Simulation summary

cubic MnHg3Se4 (space group P-43m, #215), ferromagnetic (111) planes stacked antiferromagnetically by GGA-PBEsol → volume 27.6 Å³ per atom
Cd3MnS2Se2 (space group R-3m) by N12 (remark: doubtful) → density of states within about 0.2 eV of the Fermi level 0.203 states/eV per atom